crystal & symmetry & system & theory & remark & result \\
\hline
Mg$_6$YAg$_4$ & P$\bar{6}$m2, #187 & neutral Mg vacancy defect ($\mathrm{v_{Mg}}$) (13-fold site), 33-atom supercell, elemental reference states & DFT-LDA & doubtful & energy of formation 1.46 eV \\
WPt$_4$ & I4/m, #87 & (110) face, 8.8 Å thick & r²SCAN+D3(BJ)-ATM+SOC & - & workfunction 5.07 eV \\
Zr$_4$V$_8$W$_4$C$_7$N & Fmm2, #42 & - & DFT (PBEsol) & - & electronic density of states near the Fermi level (within about 0.4 eV) 0.508 states/eV per atom; excess enthalpy over a mechanical mixture of Pmma ZrV$_2$WN$_2$ and Pmma ZrV$_2$WC$_2$ 9.082 meV per atom \\
Au$_5$Ag$_6$Zn & Immm, #71 & (001) face, 6.0 Å thick & HSE06 hybrid DFT & doubtful & electronic density of states near the Fermi level (within about 0.2 eV) 0.256 states/eV per atom \\
Ta2WMoC4 & P3m1 & (11-20) surface, 5.9 Å film & r2SCAN meta-GGA & - & electronic density of states near the Fermi level (within about 0.2 eV) 0.595 states/eV per atom \\
Ba$_2$VN$_3$ & Cmcm, #63 & neutral Ba vacancy defect ($\mathrm{Va_{Ba}}$), 36-atom supercell, elemental reference states & DFT (PBEsol) & - & energy of formation 4.64 eV \\
Y3UBi4 & Pm-3m & - & PET-OMat-S (machine-learned potential) & - & G$_{VRH}$ 25.73 GPa; modulus of elasticity (Hill average) 66.45 GPa; highest Γ-point phonon frequency of the simulation cell 137.4 1/cm; excess enthalpy over a mechanical mixture of Fm$\bar{3}$m UBi and Fm$\bar{3}$m YBi 10.10 meV per atom; Poisson's ratio from the Hill-averaged bulk and shear moduli 0.291; polycrystalline P-wave velocity 3.175 km s⁻¹ \\
CrB-type MnB & - & - & HSEsol & - & electronic density of states near the Fermi level (within about 0.4 eV) 0.267 states/eV per atom; electron spin polarization in an energy window around E$_F$ -20.28 %; maximum atom-resolved spin moment 2.976 μB \\
Ga5NP4 & I-4 & - & HSE06 hybrid DFT & - & D$_{calc}$ 4.451 g/cm3; nearest-neighbor distance averaged over all atoms 2.167 angstrom; a-axis lattice constant 8.305 angstrom; lattice constant c 5.264 angstrom; avg. NN distance (Ga) 2.065 angstrom \\
YGa4ScN6 & C2/m & - & PET-MAD-S 1.6 (machine-learned potential) & - & volume per atom 10.7 Å3/atom \\
SnPt$_3$Se$_8$ & P$\bar{3}$m1, #164 & - & GFN1-xTB (tight binding) & doubtful: it relaxed to a cell whose proportions differ from the given one's by over 8% & electronic density of states near the Fermi level (within about 0.4 eV) 0.430 states/eV per atom \\
MnAu$_3$ & - & slab model of the (100) surface, thickness ~8 Å, Pd replacing the outermost Au atoms & HSE12s & - & magnetization M 1.21 μB per atom \\
U$_3$Pd$_3$Sb$_4$ & I$\bar{4}$3d, #220 & As at the Sb position ($\mathrm{As_{Sb}}$), 1 out of 16 & DFT (PBEsol) & - & total magnetic moment per cell 24 μB; maximum atom-resolved spin moment 1.924 μB \\
HfZr$_6$In & P$\bar{6}$m2, #187 & - & revTPSS & - & electronic density of states near the Fermi level (within about 0.4 eV) 1.013 states/eV per atom \\
Rh2Pt & I4/mmm & (100) surface, 8.1 Å film & HSE06 hybrid DFT & - & electronic density of states near the Fermi level (within about 0.2 eV) 1.078 states/eV per atom \\
MoPt2-type WPt$_2$ & - & - & HSE06 hybrid DFT & - & electronic density of states near the Fermi level (within about 0.2 eV) 0.443 states/eV per atom; Fermi-surface average of v$_F$ 6.761 10⁵ m/s \\
TiCrIrZn & F-43m & (110) surface, 4.3 Å film & DFT (PBEsol) & - & nearest-neighbor distance averaged over all atoms 2.488 angstrom; separation of the film's two opposite outermost atomic planes 2.543 angstrom; minimum distance between any two atoms 2.457 angstrom \\
FeCu8 & I4/mmm & (001) surface, 7.1 Å film & DFT (PBEsol) & not the ground state & electronic density of states near the Fermi level (within about 0.2 eV) 0.756 states/eV per atom; electron spin polarization in an energy window around E$_F$ -52.53 %; maximum atom-resolved spin moment 3.011 μB \\
Sc$_2$Ti$_2$MoAl$_3$ & F222, #22 & - & DFT (PBEsol) & - & D$_{calc}$ 4.435 g/cm3; nearest-neighbor distance averaged over all atoms 2.771 angstrom; mean nearest-neighbour (NN) distance of scandium for a coordination number of 14 2.994 angstrom; mean nearest-neighbour (NN) distance of titanium for a coordination number of 14 2.987 angstrom \\
CaIrAl3Ga3 & P4mm & - & SevenNet-0 (machine-learned potential) & - & volume per atom 19.2 Å3/atom \\
NaAg$_3$Al$_2$B$_2$S$_8$ & C2, #5 & - & HSE06+BSE & - & median optical transition energy E$_{med}$ 6.199 eV \\
K$_2$PbSSe & P2$_1$/m, #11 & - & PET-OMat-S (machine-learned potential) & - & volume per atom 37.9 Å3/atom \\
CaTl$_2$O$_4$ & Cmcm, #63 & Cd at the Ca position ($\mathrm{Cd_{Ca}}$), 1 out of 6 & MACE-MPA-0 (machine-learned potential) & - & ΔE$_{sub}$ 4.28 eV \\
ScTa$_4$Fe$_5$ & P4/mmm, #123 & - & DFT (PBEsol) & - & E$_f$ -0.21 eV/atom \\